First-principles data

Within SevenNet-0 (machine-learned potential), In3Al2BP6 [Cm] is found to have an incompressibility of 73 GPa.
trigonal Hg4Se3Te [P3m1, trigonal] was studied in LDA, where its incompressibility equals 53 GPa.